{"formula": "am-HfO2 with a surface OH concentration of 6.7 per nm²", "case": "In atom (bonded to 3 C, and to O of the surface) of intact adsorbed InMe3, at a coverage of 0.84/nm²", "xc": "PBEsol ΔSCF on r2SCAN+rVV10 geometries", "remark": "its lab check passed, but had no case like this; one small patch, and a learned potential made the glass; its calibration, in a metal, may not carry over", "In 3d5/2 BE (vs. E_vac of the adsorbate-free surface, one-point calibration to experiment) [eV]": 447.94}